Computed values

With DFT (PBE), we obtain for a neutral Si vacancy (next to 3 Si) in SnSi7 (space group R3) (32-atom cell, Si-rich) (remark: doubtful: it includes the strain energy of another functional's geometry) a formation energy of 0.70 eV. Calculations on neutral tin on the germanium site in ordered Sn<sub>0.5</sub>Ge<sub>0.5</sub>O<sub>2</sub> (space group Cmmm, #65) (24-atom supercell, elemental reference states) with DFT (PBEsol) yield a formation energy of 0.06 eV. With PET-OMAD-S (machine-learned potential), we obtain for a neutral Li interstitial in PbGeSi14 (space group P-42m) (32-atom cell, from the pure elements) a formation energy of -0.11 eV. With RPBE, we obtain for a neutral selenium vacancy defect in ordered CdSe<sub>0.75</sub>S<sub>0.25</sub> (space group P-43m, #215) (32-atom supercell, elemental reference states) (remark: doubtful: it includes the strain energy of another functional's geometry) a formation energy of 2.78 eV. Calculations on a neutral interstitial hydrogen atom in boron nitride (space group Fmm2, #42) ((010) biaxial strain ε = +0.75%, 24-atom cell, B-rich limit) with rev-vdW-DF2 yield a formation energy of 3.10 eV. With MACE-MPA-0 (machine-learned potential), we obtain for a neutral titanium vacancy defect (next to 12 Co, 2 Nb and 2 Ti) in Ti-Nb-W-Co compound Ti<sub>2</sub>NbWCo<sub>8</sub> (space group Pmm2, #25) (24-atom supercell, elemental reference states) a formation energy of 3.09 eV. Calculations on a neutral Hf vacancy in HfNBr (space group Pmmn) (24-atom cell, from the pure elements) with optB88-vdW (remark: doubtful: it includes the strain energy of another functional's geometry) yield a formation energy of 11.96 eV. With DFT (PBE), we obtain for a neutral interstitial lithium atom in zirconium(IV) oxide (space group P4<sub>2</sub>/nmc, #137) (in the zirconium-rich limit, using a cell of 48 atoms) (remark: doubtful: it includes the strain energy of another functional's geometry) a formation energy of 1.85 eV. With TPSS, we obtain for a neutral interstitial hydrogen atom in ordered Hf<sub>0.25</sub>Zr<sub>0.75</sub>O<sub>2</sub> (space group Pmm2, #25) (24-atom supercell, elemental reference states) (remark: doubtful: it includes the strain energy of another functional's geometry) a formation energy of 3.02 eV. Calculations on a neutral gallium vacancy defect (site 2 of 4) in indium gallium aluminum nitride (InGa<sub>4</sub>AlN<sub>6</sub>) (space group Cm, #8) (36-atom supercell, elemental reference states) with DFT-LDA yield a formation energy of 8.07 eV. With PET-OMat-S (machine-learned potential), we obtain for a neutral Sn vacancy in Li2AgSn (space group Fm-3m) (32-atom cell, from the pure elements) a formation energy of 0.87 eV. Calculations on a neutral O vacancy (next to 3 Al and 1 Mg) in Mg2GaAl3O8 (space group R-3m) (28-atom cell, from the pure elements) with MACE-MPA-0 (machine-learned potential) yield a formation energy of 7.82 eV. With r2SCAN meta-GGA, we obtain for a neutral selenium vacancy defect (next to 6 Cd) in ordered Cd<sub>0.75</sub>Mg<sub>0.25</sub>Se (space group R-3m, #166) (32-atom supercell, elemental reference states) a formation energy of 2.72 eV. Calculations on a neutral Au-on-In antisite in AuAg9In2 (space group P4/mmm) (24-atom cell, from the pure elements) with r2SCAN meta-GGA yield a formation energy of -0.11 eV. With r2SCAN meta-GGA, we obtain for neutral yttrium on the magnesium site (site 1 of 2) in Mg<sub>2</sub>Y Laves phase (in the yttrium-rich limit, using a cell of 36 atoms) a formation energy of 0.31 eV. With PET-OMat-S (machine-learned potential), we obtain for a neutral chromium vacancy defect in niobium chromium boride (Nb<sub>2</sub>CrB<sub>2</sub>) (space group P4/mbm, #127) (30-atom supercell, elemental reference states) a formation energy of 1.98 eV. With WC, we obtain for a neutral gallium vacancy defect in indium gallium zinc oxide (space group R3m, #160) (28-atom supercell, elemental reference states) a formation energy of 8.58 eV. With r2SCAN meta-GGA, we obtain for a neutral oxygen vacancy defect (next to 1 Cd and 3 In) in magnesium cadmium indium oxide (MgCdIn<sub>4</sub>O<sub>8</sub>) (space group F-43m, #216) (28-atom supercell, elemental reference states) (remark: doubtful: it includes the strain energy of another functional's geometry) a formation energy of 4.04 eV. Calculations on a neutral selenium vacancy defect (site 4 of 4) in ordered Hf<sub>0.75</sub>Zr<sub>0.25</sub>Se<sub>2</sub> (space group P2/m, #10) (24-atom supercell, elemental reference states) with vdW-DF-C09 (remark: doubtful: it includes the strain energy of another functional's geometry) yield a formation energy of 4.05 eV. With DFT (PBEsol), we obtain for a neutral cesium vacancy defect in caesium hexafluoromanganate(IV) (space group Fm-3m, #225) (36-atom supercell, elemental reference states) a formation energy of 5.93 eV. Calculations on a neutral aluminum vacancy defect (site 5 of 5) in gallium aluminum phosphide (GaAl<sub>5</sub>P<sub>6</sub>) (space group P3m1, #156) (36-atom supercell, elemental reference states) with PET-OMat-S (machine-learned potential) yield a formation energy of 4.90 eV. Calculations on neutral niobium on the copper site in Nb-Cu-Al compound Nb<sub>2</sub>CuAl (space group Pmmm, #47) (32-atom supercell, elemental reference states) with MACE-MPA-0 (machine-learned potential) yield a formation energy of 0.40 eV. Calculations on a neutral arsenic vacancy defect in Zn<sub>2</sub>SiGeAs<sub>4</sub> (space group I-4, #82) (40-atom supercell, elemental reference states) with DFT (PBE) (remark: doubtful) yield a formation energy of 2.12 eV. Calculations on a neutral tin vacancy defect (site 1 of 2) in magnesium zinc tin oxide (MgZnSn<sub>2</sub>O<sub>6</sub>) (space group R3, #146) (40-atom supercell, elemental reference states) with DFT (PBE) (remark: doubtful: it includes the strain energy of another functional's geometry) yield a formation energy of 9.27 eV. With DFT (PBEsol), we obtain for a neutral Zr vacancy (site 2 of 2) in HfZr3Si4S4 (space group I4mm) (24-atom cell, from the pure elements) (remark: doubtful) a formation energy of 4.79 eV. Calculations on neutral magnesium on the silicon site in chalcopyrite magnesium silicon nitride (32-atom supercell, elemental reference states) with MACE-MPA-0 (machine-learned potential) yield a formation energy of 5.06 eV. Calculations on neutral silicon on the germanium site in Si<sub>2</sub>CGe (space group R3m, #160) (28-atom supercell, elemental reference states) with DFT (PBEsol) (remark: doubtful: it includes the strain energy of another functional's geometry) yield a formation energy of -0.28 eV. With MACE-MPA-0 (machine-learned potential), we obtain for a neutral nitrogen vacancy defect (site 4 of 6) in GaAlB<sub>4</sub>N<sub>6</sub> (space group Cm, #8) (36-atom supercell, elemental reference states) a formation energy of 4.13 eV. Calculations on a neutral Bi-on-Sb antisite (site 1 of 3) in a sheet of BiSb3Se6 (20-atom cell, from the pure elements) with DFT (PBE) (remark: doubtful: it includes the strain energy of another functional's geometry) yield a formation energy of -0.29 eV. Calculations on a neutral titanium vacancy defect in hexagonal titanium diboride (in the titanium-rich limit, using a cell of 24 atoms) with vdW-DF-C09 (remark: doubtful: it includes the strain energy of another functional's geometry) yield a formation energy of 6.05 eV. Calculations on a neutral tin vacancy defect in lead aluminum tin oxide (PbAl<sub>2</sub>SnO<sub>6</sub>) (space group R3, #146) (40-atom supercell, elemental reference states) with r2SCAN+rVV10 (remark: doubtful: it includes the strain energy of another functional's geometry) yield a formation energy of 5.99 eV. With DFT (PBE), we obtain for a neutral interstitial hydrogen atom in ordered Hf<sub>0.4</sub>Zr<sub>0.6</sub>N (space group C2/m, #12) (30-atom supercell, elemental reference states) (remark: doubtful: it includes the strain energy of another functional's geometry) a formation energy of 1.38 eV.